crystal	symmetry	system	method	remark	result
pair of neutral S atoms in vacuum	-	lowest electronic state found, head-on collision, vs. center-of-mass energy	scalar-relativistic ωB97M-V	not checked against measurements	distance of closest approach (at 1000 eV) 0.4287 Å; distance of closest approach (at 3000 eV) 0.2637 Å
4H-SiC	P63mc	interstitial N next to interstitial O, in its lowest form at each charge	HSE06	not checked against measurements	change in formation energy at a hydrostatic volume change of -1.5% (charge +1, Fermi level at the valence band top) 384 meV; change in formation energy at a hydrostatic volume change of +1.5% (charge +1, Fermi level at the valence band top) -372 meV; change in formation energy at -2% biaxial strain in the (001) plane (charge +1, Fermi level at the valence band top) 567 meV; change in formation energy at +2% biaxial strain in the (001) plane (charge +1, Fermi level at the valence band top) -371 meV; change in formation energy at -1% strain under uniaxial stress along [100] in the most favourable orientation (charge +1, Fermi level at the valence band top) 73 meV; change in formation energy at +1% strain under uniaxial stress along [100] in the most favourable orientation (charge +1, Fermi level at the valence band top) -103 meV
monoclinic hafnium dioxide	-	(Sc_Hf + H_i) complex, total magnetic moment 1 μB for q = -1 and 0 μB for q = -2	DD-r2SCAN	one charge is never the lowest (negative U); the pair isn't bound at some charges; the host also self-traps holes; such values missed their lab check	vertical emission energy if radiative (hole capture at charge -2) 1.64 eV
monoclinic (P21/c) HfO2 with Mn on 9.38% of the cation sites and compensating vacancies on 4.69% of the O sites	-	stress-free, one quasi-random Hf29Mn3O61 cell	r2SCAN	-	mean static permittivity (at fixed strain) 17.0; lowest principal static permittivity (at fixed strain) 14.9; middle principal static permittivity (at fixed strain) 17.8; highest principal static permittivity (at fixed strain) 18.3
OH-terminated amorphous SiO2 (4.1 OH nm⁻²)	-	reaction O-H* + SiMe3(NMe2) → O-SiMe3* + HNMe2 (SiMe3(NMe2) = (dimethylamino)trimethylsilane), 1.45 nm² surface unit cell, gas-phase pressure of 10 Pa	transition-state theory on ωB97M-V//r2SCAN+rVV10	not checked against measurements; one patch of a glass that a learned potential made; the slab has a lower form	Arrhenius activation energy of desorption of the gaseous product (250 °C) 0.44 eV; log10 of the rate constant of desorption of the gaseous product in s⁻¹ (250 °C) 11.5
low-density non-crystalline InGaZnO4 (mass density 5.24 g/cm³)	-	O atom (neighbours Zn at 1.97 Å (which has 4 O), Zn at 2.05 Å (4 O), In at 2.09 Å (5 O), Zn at 2.13 Å (4 O); 3.0 Å from the defect) at an O vacancy holding two H (charge 0; as two H on metals; the missing O was bonded to 1 In, 1 Ga and 1 Zn; nearest metals Ga at 1.7 Å, Zn at 1.8 Å, In at 2.7 Å, Zn at 2.8 Å and In at 3.5 Å)	r2SCAN ΔSCF	not checked against measurements; a learned potential made the glass	core-level O 1s binding-energy shift (relative to its element's mean in the defect-free film) -0.17 eV
free pair of neutral indium and cesium atoms	-	ΔE = E_pair − ΣE_atom, lowest electronic state identified	scalar-relativistic LDA	not checked against measurements	interaction energy (1.4 Å apart) 61.51 eV; interaction energy (1.5 Å apart) 43.05 eV; interaction energy (1.6 Å apart) 30.31 eV; interaction energy (1.8 Å apart) 15.07 eV; interaction energy (2 Å apart) 7.385 eV; interaction energy (2.2 Å apart) 3.418 eV
amorphous In-Ga-Zn-O (In:Ga:Zn = 1:3:2)	-	O atom (bonded to 1 In, 1 Ga and 1 Zn; 3.56 Å from the defect) at interstitial H (charge +1; as a hydroxyl; nearest metals Zn at 2.2 Å, Zn at 2.4 Å, Ga at 2.4 Å, Zn at 2.5 Å and Zn at 2.5 Å)	LAK on r2SCAN geometries	such values missed their lab check; a learned potential made the glass	quadrupole coupling C_Q of ¹⁷O 4.77 MHz
bare W(110) versus amorphous SiO2 with 4.1 OH per nm²	-	initial uptake of Hf(NO3)4 after the inhibitor acetic acid (100 Pa; a layer with a one-molecule gap in each cell wherever it stays), precursor at 10 Pa	transition-state theory on r2SCAN+rVV10 (no better than guessing on published processes)	this method missed its lab check on sticking probabilities; first steps on ideal surfaces, not a film's selectivity; one patch of a glass that a learned potential made; the slab has a lower form; this approach missed its lab check on selectivity; uptake on W(110) is rough	log10 of the uptake rate on W(110) over that on SiO2 (250 °C) 1.4
reaction Ru(EtCp)2(g) + 28 H2O(g) → Ru(s) + 14 CO2(g) + 37 H2(g)	-	-	RPBE//rev-vdW-DF2	this method missed its lab check, putting depositions too far uphill	electronic reaction energy 12.27 eV; reaction free energy with each gas at 1 bar (200 °C) -5.51 eV; reaction free energy with each gas at 1 bar (300 °C) -7.85 eV; reaction free energy with each gas at 1 bar (400 °C) -10.30 eV
pre-reaction complex of the gas-phase ligand exchange WOCl4 + AlH3 → WH(O)Cl3 + AlH2Cl	-	in the singlet electronic state	PBE0-D3(BJ)//ωB97X-D3(BJ)	not checked against measurements	enthalpy at 298 K relative to the separated reactants -97.7 kJ/mol
Hf0.5Zr0.5O2:Nd (12.5 cat%) in the monoclinic P21/c phase with compensating V_O on 3.12% of sites	-	zero stress, one Hf14Zr14Nd4O62 special quasirandom structure (SQS)	r2SCAN+rVV10	not checked against measurements	energy relative to the polar Pca21 phase -7.4 meV per formula unit
pristine W(110)	-	reaction Mo(NtBu)2(NMe2)2 → Mo(NtBu)2(NMe2)* + NMe2* (Mo(NtBu)2(NMe2)2 = bis(tert-butylimido)bis(dimethylamido)molybdenum) at a full inhibitor layer of butanethiol (bound by BuSH → C4H9* + S* + ½ H2; 2.7 per nm²), less one molecule per cell,, slab cell with a surface area of 1.48 nm²	r2SCAN+rVV10	-	reacting Mo-N distance at the transition state 2.33 Å; reacting Mo-W distance at the transition state 3.29 Å; reacting N-W distance at the transition state 2.61 Å
amorphous In-Ga-Zn-O (In:Ga:Zn = 3:2:1)	-	In atom (bonded to 6 O; 2.06 Å from the defect) at an O vacancy (charge +2; the missing O was bonded to 3 In and 1 Ga; nearest metals In at 2.1 Å, In at 2.5 Å, In at 2.5 Å, Ga at 2.8 Å and Ga at 3.7 Å)	HSE06 on r2SCAN geometries	such values missed their lab check, which had only other elements; a learned potential made the glass	quadrupole coupling C_Q of ¹¹⁵In -251 MHz
BeSe	F-43m	intrinsic stacking fault on (111), repeated every 51 Å	HSE06 on r2SCAN geometries	-	computed band gap without the fault 3.487 eV
amorphous In-Ga-Zn-O (In:Ga:Zn = 1:1:2)	-	O atom (of a hydroxyl; neighbours Zn at 1.98 Å (which has 4 O), In at 2.19 Å (5 O), In at 2.53 Å (6 O); H at 0.970 Å; 0.97 Å from the defect) at interstitial H (charge +1; as a hydroxyl; nearest metals Zn at 2.3 Å, In at 2.6 Å, In at 2.8 Å, Ga at 2.8 Å and Zn at 3.3 Å)	HSE06 on r2SCAN geometries	such values missed their lab check; a learned potential made the glass	quadrupole coupling C_Q of ¹⁷O -6.29 MHz; field-gradient asymmetry η 0.33
amorphous Ta2O5 with 4.7 OH per nm²	-	reaction O-H* + Ru(C6H6)(chd) → O-Ru(chd)(C6H6·H)* (Ru(C6H6)(chd) = (benzene)(1,3-cyclohexadiene)ruthenium), 1.27 nm² cell	rev-vdW-DF2//r2SCAN+rVV10	r2SCAN+rVV10 missed its lab check on barriers; a lower path may exist; one patch of a glass that a learned potential made; the slab has a lower form	activation barrier (from the adsorbed state) 1.45 eV; transition-state energy (relative to the separated reactants) 0.38 eV
gas-phase dissociative electron attachment e⁻ + GeHMeCl2 → GeHCl2 + CH3⁻	-	-	CCSD(T)//ωB97X-D3(BJ)	not checked against measurements	thermochemical threshold energy at 0 K 3.39 eV
the gas-phase dissociative ionization e⁻ + SnF2Cl → SnFCl⁺ + F + 2 e⁻	-	-	B2GP-PLYP-D3(BJ)//ωB97X-D3(BJ)	not checked against measurements	thermochemical threshold energy at 0 K 13.11 eV
c-indium sesquioxide	-	Li_In defect, charge -1, spin 1/2, on the In site with 6 O at a mean 2.19 Å, about C1 symmetry, nucleus: O with 3 In at 2.17 to 2.28 Å, with the most spin	PBEsol on HSE06 geometries	this charge is never the stable one	isotropic ¹⁷O hyperfine coupling a -23.3 MHz; axial ¹⁷O hyperfine coupling b (A∥ = a + 2b) -86.1 MHz; quadrupole coupling eQVzz/h of ¹⁷O -7.08 MHz; net spin on the atom (in its Voronoi cell) 0.588 electrons
the gas-phase dissociative ionization e⁻ + AsCl2(NHtBu) → AsCl(NHtBu) + Cl⁺ + 2 e⁻	-	-	PBE0-D3(BJ)//ωB97X-D3(BJ)	not checked against measurements	thermochemical threshold energy at 0 K 16.30 eV
HfSi(210) surface reaction SiH2Cl* → SiHCl* + H* (Si-terminated slab, cell edges b < c < a)	-	-	harmonic transition-state theory on RPBE//rev-vdW-DF2	-	log10 of the forward rate constant in s⁻¹ (200 °C) 10.2; log10 of the forward rate constant in s⁻¹ (300 °C) 10.7; log10 of the forward rate constant in s⁻¹ (400 °C) 11.1; log10 of the backward rate constant in s⁻¹ (300 °C, per site at unit coverages) 11.0
the Σ15 (5-12)[11-2] symmetric tilt grain boundary in CsCl-type IrAl	-	-	r2SCAN	-	shortest Al-Al distance 2.52 Å; shortest Al-Ir distance 2.44 Å; shortest Ir-Ir distance 2.50 Å
interstitial H in non-crystalline In-Ga oxide of metal ratio In:Ga = 1:1	-	averaged over O sites coordinated by 3 In	r2SCAN	a learned potential made the glass; not checked against measurements	energy relative to the average O site (charge +1) -0.29 eV
amorphous Al2O3 with 7.2 F per nm²	-	F atom (bonded to Mo, and to Al of the surface) of intact adsorbed MoF6, coverage 0.90 per nm²	HSE06 ΔSCF on r2SCAN+rVV10 geometries	not checked against measurements; one small patch, and a learned potential made the glass; the surface is metastable, as it has a lower form; at best metastable, as a reacted form is lower; less sure, as electrons probably drifted into a level that the hole pulls down	core-level F 1s binding-energy shift (relative to F bonded to Mo in gaseous MoF6) 0.70 eV
hydrogen adatom on a clean copper (100) surface	-	0.99/nm² coverage	RPBE	the same calculation in r2SCAN+rVV10 missed its lab check	adsorption energy (negative if bound) -2.28 eV; adsorption energy (against half a free H2 molecule) 0.01 eV
lone Ru atom on a substrate-free h-BN monolayer having a single vacancy at an N site	-	adsorbed from above	r2SCAN+rVV10	this method missed its lab check	height above the sheet's mid-plane 1.53 Å
ZrO2 (polar orthorhombic Pca2₁) doped with Zn on 3.12% of the cation sublattice and charge-balanced by vacancies on 1.56% of O sites	-	(001) film, in-plane biaxial strain 0%, a single quasi-random Zr31ZnO63 configuration	r2SCAN+rVV10	-	mean Bader charge of Zn 1.36 e; mean Bader charge of Zr 2.69 e; mean Bader charge of O -1.34 e
HfO2 (polar orthorhombic Pca2₁) doped with Al on 6.25% of the cation sublattice and charge-balanced by vacancies on 1.56% of O sites	-	-2% biaxially strained (111) film, disorder represented by a single Hf30Al2O63 SQS, concerted polarization flip along the tetragonal pathway	HSE06 on r2SCAN+rVV10 geometries	the polar phase is strongly distorted; the tetragonal structure is distorted	computed band gap (at the transition state) 5.2 eV
free pair of neutral scandium and tellurium atoms	-	ΔE = E_pair − ΣE_atom, lowest electronic state identified	scalar-relativistic CCSD(T)	not checked against measurements	interaction energy (1.3 Å apart) 55.28 eV; interaction energy (1.4 Å apart) 37.49 eV; interaction energy (1.5 Å apart) 25.35 eV; interaction energy (1.6 Å apart) 16.54 eV; interaction energy (1.8 Å apart) 5.715 eV; interaction energy (2 Å apart) 0.220 eV
the reaction Mo((CH3)3CN)2(N(CH3)2)2* → Mo(CH3C(CH2)(CH3)N)((CH3)3CN)(N(CH3)2)2* + H* on Mo(110) precovered with 24.0 B per nm²	-	1.75 nm² cell	harmonic transition-state theory on rev-vdW-DF2	this method missed its lab check on clean surfaces' barriers; the search may have missed a lower arrangement of the layer; may be too fast, as any rise to the separated fragments isn't counted	log10 of the forward rate constant in s⁻¹ (200 °C) -2.7; log10 of the forward rate constant in s⁻¹ (300 °C) -0.1; log10 of the forward rate constant in s⁻¹ (400 °C) 1.8; log10 of the reaction probability per collision from the gas (300 °C) 0.0
H-terminated Si(110) (apart from the reaction site)	-	band of the bend of SiH bonded to three Si (4 modes per cell) at the reacting site before the step PH3(g) → PH2* + H* (at two bonded surface atoms (bare Si and bare Si)), A_cell = 1.3 nm²	rev-vdW-DF2	not checked against measurements	infrared intensity (per cell, field normal to the surface) 2.2 km/mol